{"compound": "Ba2B2S5", "space_group": "P1, triclinic", "method": "r2SCAN meta-GGA", "remark": "doubtful: the result may have an error that comes from the set-up or the analysis", "Ba–neighbour distance averaged over the 8 closest atoms [angstrom]": 3.256}